RbAcCuO₃ [C2/m] was studied in r2SCAN shifted to the HSE06 gap, where its refractive index at 589 nm (at 3° from c) equals 1.86, its refractive index at 589 nm (nearly perpendicular to the bc plane) equals 2.02 and its refractive index at 589 nm (along b) equals 2.84.